F on O's site in amorphous In-Ga oxide (In:Ga = 3:1), at an O site originally bonded to Ga at 1.97 Å, In at 2.12 Å, In at 2.19 Å, In at 2.32 Å by DD-PBE0 (remark: a learned potential made the glass; not checked against measurements; one site in one model) -> Ec − ε(+1/-1) -0.90 eV
amorphous SiO2 with 4.1 OH per nm², reaction O-H* + Ru(acac)2(CO)2 → O-Ru(acac)(CO)2* + Hacac (Ru(acac)2(CO)2 = bis(acetylacetonato)dicarbonylruthenium) at a full inhibitor layer of (dimethylamino)trimethylsilane (bound by SiMe3(NMe2) + H* → SiC3H9* + C2H7N; 2.8 per nm²), 1.45 nm² cell, gas at 10 Pa by transition-state theory on optB88-vdW//r²SCAN+rVV10 (remark: not checked against measurements; from a constrained structure, not a true saddle; one patch of a glass that a learned potential made; the final products' energy is unknown; the slab has a lower form; with estimated vibrations) -> log10 of the net rate per site in s⁻¹ at 150 °C, for this reaction in the absence of competing ones -39.3, log10 of the net rate per site in s⁻¹ at 250 °C, for this reaction in the absence of competing ones -32.6, log10 of the net rate per site in s⁻¹ at 350 °C, for this reaction in the absence of competing ones -28.0
tetragonal P42/nmc ZrO2, clamped to the polar phase's (001) plane at +2% biaxial strain, in its own lowest orientation by LDA (remark: not checked against measurements; the tetragonal cell is distorted, and is tetragonal only on average) -> mean high-frequency relative permittivity 5.21
H2O/α-Al2O3(0001) adsorption system, fluorinated surface with 15.3 bridging fluorine atoms/nm², coverage 0.73 per nm², intact by RPA@PBEsol//r²SCAN+rVV10 (remark: not checked against measurements) -> adsorbate binding energy Eb (more negative = stronger binding) -0.09 eV
wet-etch step in which liquid water breaks the Si-C bond of Si(CH2SiH3)2(OH)-CH2SiH3 (cluster model for SiC or SiCO), 3 further explicit waters, in pure water, direct path with no adduct by LC-ωPBE-D3(BJ)/SMD//B3LYP-D4 (remark: this method missed its lab check) -> Gibbs energy change ΔG for forming the prereaction complex from the separated reactants at 25 °C 11.8 kJ/mol, Gibbs energy of the transition state relative to the separated reactants (Si-O forms, Si-C breaks and H transfer, 25 °C) 192.1 kJ/mol, Gibbs energy ΔG of the post-reactive complex relative to the reactants at infinite separation (25 °C) -67.8 kJ/mol
gaseous n-C4F9, name: nonafluorobutyl radical by ωB97X-D3(BJ) -> lowest Hirshfeld atomic spin density among the C atoms 0.01, maximum Hirshfeld spin population on a single C atom 0.65
NH2/H-terminated Si(100)-(2×1) (one of each per dimer, all NH2 on one side of the row), etch step (*Si)2(*SiH)Si(NH2) + HF(g) → (*Si)(*SiH)SiF(NH2) + *SiH (HF breaking the Si-Si back bond), 1.18 nm² cell by r²SCAN+rVV10 (remark: its k-points omit Γ, so the gap may be too wide) -> computed electronic gap of the starting thin slab model, counting surface states 1.52 eV, computed thin-slab energy gap at the reaction saddle point, taking surface states into account 1.59 eV
bare Cu(111) surface, ordered monolayer of the thiol C6HF5S (R-SH → RS* + ½ H2, R = pentafluorophenyl), 3.04 molecules per nm², 1 per cell by rev-vdW-DF2 (remark: not checked against measurements; without the metal adatoms that real thiolates bind) -> average reaction energy per adsorbate (uncoated surface and gas as reference, negative = favourable) -1.39 eV, energy change per unit area on reaction of the gas with the uncoated surface (negative if energy is released) -4.2 eV/nm²
unsupported 6-cation-layer (001) slab cleaved from ferroelectric o-HfO2 (Pca21), polar axis c, with 1 HCl taken up on each face per 26 Å² cell, faces named by its polarization as cut by LDA on r²SCAN+rVV10 geometries (remark: not checked against measurements; the film left that phase as it relaxed, and what it became depends on the search; rough, as the bare film leaves this phase) -> ΔE_ads per HCl vs. the bare slab (exothermic if negative) -2.425 eV
F_O defect in a-In-Ga-Zn-O with a cation ratio of In:Ga:Zn = 3:1:2, at an O site originally bonded to In at 2.09 Å, In at 2.10 Å, In at 2.15 Å by HISS (remark: a learned potential made the glass; not checked against measurements; one site in one model; in a larger cell the conduction band may take its electrons; includes a lasting rearrangement of the glass) -> Ec − ε(+1/-1) -0.41 eV
amorphous InGaZnO4 quenched at 3 K/ps, O atom (bonded to 1 In and 3 Ga; 3.67 Å from the defect) at interstitial H (charge -1; as a hydroxyl; nearest metals Ga at 2.4 Å, Zn at 2.5 Å, Zn at 2.9 Å, Zn at 2.9 Å and Ga at 3.1 Å) by LAK on r²SCAN geometries (remark: such values missed their lab check; a learned potential made the glass; metals trap two of the electrons, and in HSE06 such forms are almost never as stable as charge +1) -> oxygen-17 quadrupolar coupling C_Q -3.11 MHz
wurtzite zinc oxide, fluorine replacing oxygen, charge +1, C3v symmetry by RPBE at r²SCAN's lattice -> mean F–Zn distance (defect F to 4 Zn neighbours) 2.162 Å
amorphous indium gallium zinc oxide (In:Ga:Zn = 3:2:1 in atomic ratio) with interstitial fluorine, at a site where it rests at charge -1 as a fluoride ion, with F bonded to Zn at 2.09 Å, In at 2.15 Å, In at 2.34 Å, Fermi level at the conduction band minimum, against ½F2 by HSE06 (relaxed in HSE06) (remark: a learned potential made the glass; not checked against measurements; one site in one model) -> ΔEf (charge -1) -3.12 eV
fluorinated In2O3(111) surface of the bixbyite phase at a F coverage of 3.4 nm⁻², reaction In(NMe2)3* → In vacancy + In(NMe2)3(g) at a top In atom (originally bonded to 3 O and 3 F), 1.78 nm² cell by RPBE//r²SCAN+rVV10 (remark: not checked against measurements; a state may be metastable) -> energy change on desorption of the etch product 0.78 eV
diamond-cubic germanium, germanium interstitial, at the measured lattice, charge +2 by r2SCAN -> Bader atomic charge at a single Ge site (distance to defect centre: 0.0 Å) 0.30 e, average partial charge from Bader analysis of 4 germanium atoms 2.6 Å away from the defect center -0.04 e, average partial charge from Bader analysis of 6 germanium atoms 2.9 Å away from the defect center -0.03 e, average partial charge from Bader analysis of 5 germanium atoms 4.7 Å away from the defect center 0.01 e
zinc blende SiGe, oxygen at an interstitial site, an ordered alloy, charge 0, Cs symmetry, local vibrational mode: the highest of 2, mainly a stretch of Si-O by RPBE at r²SCAN's lattice -> harmonic frequency calculated in the 64-atom host supercell with one k-point 967 cm^-1